{"formula": "K₂CuNbSe₄ (potassium copper niobium selenide)", "sg": "Fddd", "xc": "r2SCAN meta-GGA", "volume per atom [Å³/atom]": 29.5}
{"formula": "TaRuAu", "sg": "I4mm", "xc": "r2SCAN meta-GGA", "calculated gap between the highest occupied and lowest unoccupied levels [eV]": 0.000}
{"formula": "Pt-Ag compound Pt₂Ag", "sg": "P2₁/m", "case": "(100) slab, film thickness 8.1 Å", "xc": "r2SCAN+SOC", "density of states N(E) averaged over approximately EF ± 0.2 eV [states/eV per atom]": 0.986}
{"formula": "ordered HfSe₁.₂Te₀.₈", "case": "two-dimensional crystal", "xc": "r2SCAN meta-GGA", "E_vac − E_CBM [eV]": 4.82}
{"formula": "Sr-Mg-Au-Al compound SrMg₂Au₄Al", "sg": "R-3m", "case": "(10-10) slab, film thickness 5.2 Å", "xc": "HSEsol", "density of states N(E) averaged over approximately EF ± 0.2 eV [states/eV per atom]": 0.329}
{"formula": "Nb₅Se₄ (niobium selenide)", "sg": "I4/m", "case": "point defect Sn(Nb) (12-fold site), 1 in every 15 substituted", "xc": "r2SCAN+SOC", "density of states N(E) averaged over approximately EF ± 0.4 eV [states/eV per atom]": 0.558}
{"formula": "Ta₂NbCN₂", "sg": "Cm", "case": "point defect Hf(Ta) (site 2 of 4), 1 in every 12 substituted", "xc": "MS-B86bl", "remark": "doubtful: it includes the strain energy of another functional's geometry", "energy of substitution [eV]": 0.08}
{"formula": "CrP₄ (chromium phosphide)", "sg": "C2/c", "case": "(001) slab, film thickness 7.9 Å", "xc": "PBEsol+DMFT", "highest long-lived on-site d-electron moment in the paramagnetic (PM) phase [μB]": 1.390, "largest equal-time local magnetic moment of any d shell [μB]": 2.296}
{"formula": "Cr₂AgS₄ (chromium silver sulfide)", "sg": "C2/m", "xc": "DFT (PBEsol)", "remark": "without LO-TO splitting", "ω_max(Γ) [1/cm]": 342}
{"formula": "Ca-Pd-Cu compound Ca₂Pd₂Cu", "sg": "Immm", "case": "(100) slab, film thickness 6.4 Å", "xc": "HISS", "density of states N(E) averaged over approximately EF ± 0.2 eV [states/eV per atom]": 0.344}
{"formula": "Ca₂RuIr₃Si₄ (calcium ruthenium iridium silicide)", "sg": "P-4m2", "case": "point defect Va(Ru)⁰, supercell of 40 atoms", "xc": "r2SCAN meta-GGA", "density of states N(E) averaged over approximately EF ± 0.4 eV [states/eV per atom]": 0.431}
{"formula": "tetragonal BaTiO₃", "case": "point defect Lu(Ba), 1 in every 8 substituted", "experiment": "undoped BaTiO3 (P4mm): band gap 3.05 eV (ceramic, 298 K)", "xc": "WC", "calculated widest band gap in the vicinity of the Fermi level [eV]": 2.064, "calculated gap between the highest occupied and lowest unoccupied levels [eV]": 0.000}
{"formula": "cinnabar-type CdTe", "sg": "P3₁21", "experiment": "CdTe (phase not stated): band gap 1.5 eV (unstressed)", "xc": "RS-DDH", "calculated widest band gap in the vicinity of the Fermi level [eV]": 0.695, "calculated gap between the highest occupied and lowest unoccupied levels [eV]": 0.695}
{"formula": "RhPt2Zn3", "sg": "P4/mmm", "case": "(110) surface, 10.7 Å film", "xc": "HSE06 hybrid DFT", "work function Φ [eV]": 4.90}
{"formula": "La-Zr-Pd compound LaZrPd₆", "sg": "P4/mmm", "case": "point defect Va(Zr)⁰, relative to the pure elements, supercell of 32 atoms", "xc": "r2SCAN meta-GGA", "defect formation energy [eV]": 4.54}
{"formula": "TiGeTe₄", "case": "two-dimensional crystal", "xc": "r2SCAN meta-GGA", "calculated widest band gap in the vicinity of the Fermi level [eV]": 0.687, "calculated gap between the highest occupied and lowest unoccupied levels [eV]": 0.687}
{"formula": "Be2Y2SiO7", "sg": "P-421m", "case": "neutral Be-on-Si antisite, 48-atom cell", "xc": "r2SCAN+D3(BJ)", "total magnetic moment per cell [μB]": 2, "largest atomic spin magnetic moment [μB]": 0.274}
{"formula": "AgAs₂ (silver arsenide)", "sg": "P2₁/c", "case": "(001) slab, film thickness 11.6 Å", "xc": "rev-vdW-DF2", "remark": "doubtful: it includes the strain energy of another functional's geometry", "specific surface energy [J/m^2]": 0.91}
{"formula": "Y₆AlSb₂ (yttrium aluminum antimonide)", "sg": "P-62m", "case": "point defect Va(Y)⁰ (11-fold site), relative to the pure elements, supercell of 27 atoms", "xc": "DFT-LDA", "remark": "doubtful: it includes the strain energy of another functional's geometry", "defect formation energy [eV]": 1.99}
{"formula": "Y₅ScP₂As₃Sb", "sg": "Cm", "xc": "r2SCAN meta-GGA", "polycrystalline transverse sound velocity [km/s]": 3.260, "θD from elastic constants [K]": 370.8}
{"formula": "CuHfNS(11-20)", "sg": "R-3m", "case": "film thickness 3.6 Å", "xc": "HSE06 hybrid DFT", "ionization energy [eV]": 5.87}
{"formula": "CsGaBiH (cesium gallium bismuth hydride)", "sg": "P3m1", "case": "(11-20) slab, film thickness 11.3 Å", "xc": "r2SCAN meta-GGA", "ionization energy [eV]": 3.69}
{"formula": "Ti4MoIr3", "sg": "I4/mmm", "case": "(100) surface, 6.6 Å film", "xc": "HSE06 hybrid DFT", "calculated band gap [eV]": 0.00}
{"formula": "Mg-Pt-In compound MgPtIn", "sg": "F-43m", "case": "(110) slab, film thickness 6.7 Å", "xc": "r2SCAN meta-GGA", "remark": "doubtful", "density of states N(E) averaged over approximately EF ± 0.2 eV [states/eV per atom]": 0.451}